Simulation summary

| Compound | Case | Theory | Remark | Adsorption energy E$_{ads}$ (negative = exothermic) [eV] |
|---|---|---|---|---|
| iPrOH adsorbed on α-cristobalite SiO2(101) with 4.9 F per nm² | coverage 0.61 per nm², intact | r2SCAN+rVV10 | not checked against measurements | -0.54 |